sandwich of non-crystalline Al₂O₃ between TaN(001) slabs (oxygen content raised by 4.8 atoms per nm²), Al atom (bonded to 5 O at 1.75 to 1.99 Å; bonded to the added O; 3.8 Å into the amorphous Al2O3 from the electrode's outer plane) at interstitial O (2.0 Å into the amorphous Al2O3 from the electrode's outer plane) in a stack
functional: LAK ΔSCF on r2SCAN geometries
remark: atoms' shifts narrowly missed their lab check; one small model of the interface; the stack has a lower, rebuilt form; includes a wider rearrangement of the stack; atoms move off their sites; the shift's zero is unsure by a few tenths of an eV; the frozen core made Al's shifts 12% off in test molecules
Al 2p core-level shift relative to the mean binding energy 3 to 5.5 Å from the metal in defect-free amorphous Al₂O₃: -0.78 eV

SiO₂/Al₀.₂₅Ga₀.₇₅N stack with interfaces on the polar Al₀.₂₅Ga₀.₇₅N faces, Al atom (bonded to 1 F at 1.67 Å and 3 N at 1.86 to 1.89 Å; bonded to the added F; 0.9 Å into the Al0.25Ga0.75N from the interface at the metal face (0001) of Al0.25Ga0.75N) at a Ga dangling bond (backed by three N) with added F (charge 0; at the interface at the metal face (0001) of Al0.25Ga0.75N) in a stack
functional: r2SCAN ΔSCF on HSE06 geometries
remark: atoms' shifts narrowly missed their lab check; one small model of the interface; the passivant doesn't stay bonded at the defect; the defect has rebonded away from its first site; the frozen core made Al's shifts 12% off in test molecules
Al 2p core-level shift relative to the mean binding energy inside defect-free Al₀.₂₅Ga₀.₇₅N: -0.41 eV

Al2O3 on GaN(0001), Al atom (bonded to 5 O at 1.82 to 2.05 Å; 2.2 Å from the defect's centre; 2.1 Å into the amorphous Al2O3 from the interface at the Ga face (0001) of GaN) at an O vacancy (charge 0; 1.1 Å into the amorphous Al2O3 from the interface at the Ga face (0001) of GaN) in a stack
functional: r2SCAN ΔSCF on HSE06 geometries
remark: atoms' shifts narrowly missed their lab check; one small model of the interface; the glass has partly ordered; the frozen core made Al's shifts 12% off in test molecules
EB(Al 2p, with defect) − EB(Al 2p, same atom without defect): -0.08 eV

wurtzite AlN in P63mc, C on N's site next to Ca on Al's site, charge 0, atom: Al with 3 N at 1.86 to 1.88 Å and 1 C at 1.94 Å, 1.9 Å from the defect
functional: r2SCAN ΔSCF
remark: such values missed their lab check, which had only other elements
Al 2p core-level shift (CLS) referenced to the ideal bulk crystal: -0.27 eV
initial-state Al 2p binding-energy shift with respect to the pristine crystal: -0.09 eV
core-hole screening component of the aluminum 2p XPS chemical shift vs. the defect-free crystal: -0.18 eV

cubic AlAs, O–O complex (OAs–OAs), charge +2, atom: Al with 2 O at 1.89 Å and 2 As at 2.58 Å, 1.9 Å from the defect
functional: PBEsol ΔSCF on r2SCAN geometries
remark: such values missed their lab check, which had only other elements; one k-point can split like atoms by about 0.3 eV
Al 2p core-level shift (CLS) referenced to the ideal bulk crystal: 2.04 eV

Al₀.₂₅Ga₀.₇₅N(0001)–Al₂O₃ interface structure, Al atom (bonded to 3 O at 1.79 to 2.00 Å and 1 N at 1.89 Å; 2.2 Å from the defect's centre; 1.1 Å into the amorphous Al2O3 from the interface at the N face (000-1) of Al0.25Ga0.75N) at an O vacancy (charge +2; 1.7 Å into the amorphous Al2O3 from the interface at the N face (000-1) of Al0.25Ga0.75N) in a stack
functional: r2SCAN ΔSCF on HSE06 geometries
remark: atoms' shifts narrowly missed their lab check; one small model of the interface; the glass has partly ordered; includes a wider rearrangement of the stack; the frozen core made Al's shifts 12% off in test molecules; includes this model's interface dipole
Al 2p core-level shift relative to the mean binding energy inside defect-free Al₀.₂₅Ga₀.₇₅N: 2.86 eV

a-Al₂O₃/(2̄01) β-Ga₂O₃ heterostructure, Al atom (bonded to 2 F at 1.78 to 1.92 Å and 3 O at 1.78 to 1.83 Å; bonded to the added F; 0.6 Å into the amorphous Al2O3 from the interface) at an O vacancy with added 2 F (charge 0; 0.9 Å into the amorphous Al2O3 from the interface) in a stack
functional: r2SCAN ΔSCF on HSE06 geometries
remark: atoms' shifts narrowly missed their lab check; one small model of the interface; the glass has partly ordered; the frozen core made Al's shifts 12% off in test molecules
Al 2p binding energy shift relative to the average inside the defect-free amorphous Al₂O₃: 0.48 eV

cubic Y₂O₃ in No. 206, Al–vacancy complex (AlY–VO), charge +2, on the Y site with 6 O at 2.25 to 2.33 Å, atom: Al with 4 O at 1.82 to 1.85 Å, part of the defect
functional: r2SCAN ΔSCF
remark: such values missed their lab check, which had only other elements
Al 2p BE shift referenced to the aluminum-on-yttrium defect with charge 0: 0.46 eV
initial-state contribution to the Al 2p core-level shift relative to substitutional Al on the Y site in charge state 0: 0.44 eV
final-state contribution to the Al 2p core-level shift relative to Al on the Y site in charge state 0: 0.02 eV

hexagonal La₂O₃, Al–H complex (Al(La)–Hᵢ), charge +1, atom: Al with 4 O at 1.79 to 1.80 Å, part of the defect
functional: PBEsol ΔSCF on r2SCAN geometries
remark: such values missed their lab check, which had only other elements
Al 2p BE shift referenced to the aluminum-on-lanthanum defect with charge 0: 0.01 eV